Simulation summary

crystal & system & theory & remark & lattice thermal conductivity at 300 K for a defect concentration of 1 × 10¹⁷ cm⁻³ [W/(m K)] & kL (300 K, defect conc. 1e18 cm⁻³) [W/(m K)] & 300 K lattice thermal conductivity at a defect density of 1E19 cm-3 [W/(m K)] & phononic thermal conductivity at 300 K with 1 × 10²⁰ defects per cubic centimeter [W/(m K)] \\
\hline
β-SiC & Te at the C position, charge state +1, 1 unpaired electron, free-carrier scattering neglected & r2SCAN + T-matrix and Boltzmann transport & this method missed its lab check on dopants that give free carriers; the defect's scattering is probably a little low; leaves out scattering by the defect's spin or reorientation; may not be converged in the phonon mesh & 499 & 469 & 371 & 182 \\